Calculated properties

1. CaAuAs in P-6m2, uniaxial [1-100] strain of +4.5%: PET-MAD-S 1.6 (machine-learned potential) lowest optical phonon at the zone centre (negative if imaginary) 51.86 cm⁻¹
2. TaNb6Pd in I4/mmm: r2SCAN resistivity from phonons at 300 K (in the basal plane) 21.98 μΩ cm, resistivity from phonons at 300 K (along c) 42.59 μΩ cm, electron-phonon coupling constant λ 0.536, electrons' mean free path at 300 K 4.521 nm
3. SrZrO2S in P4mm: DD-r2SCANH calculated smallest direct gap 5.405 eV
4. K2NiF4-type barium orthostannate, shear strain of +1.5% between the [001] and [100] directions: LDA (remark: without LO-TO splitting) highest zone-center phonon 646 cm⁻¹
5. CaCu4P2 in R-3m: r2SCAN (remark: without LO-TO splitting) highest zone-center phonon 290 cm⁻¹
6. ReB2-type ruthenium diboride, uniaxial [0001] strain of +2%: HSE06 lowest optical phonon at the zone centre (negative if imaginary) 178.5 cm⁻¹
7. Rb2AgZrOF5 in I4mm, constrained to the Rb2NaZrOF5 lattice: r2SCAN mean distance to the nearest neighbour 2.230 Å, mean distance from the Ag site to its 6 nearest neighbours 2.335 Å
8. Zr3S3Se2Te in P3m1, -2.4% biaxial (0001) strain at constant perpendicular cell length: HSE06+D3(BJ) calculated band gap 0.00 eV
9. Y2SeS2 in C2/m: HSE06 (remark: doubtful: it includes the strain energy of another functional's geometry) energy of mixing from Y2Se3 and Y2S3 in the C2/m structure -2.745 meV/atom
10. germanium disulfide (GeS2) in P6_3mc, constrained to the TiS2 lattice: HSE06+D3(BJ) (remark: without LO-TO splitting) highest zone-center phonon 441 cm⁻¹
11. Ba2Sc2O5 in P4/mmm: r2SCAN lowest optical phonon at the zone centre (negative if imaginary) 77.72 cm⁻¹, mean electronic relative permittivity 4.143, long-wavelength refractive index (mean over directions) 2.035
12. L12 VIr3: LDA (VWN) density of states within about 0.2 eV of the Fermi level 0.571 states/eV per atom, mean Fermi velocity 4.672 10⁵ m/s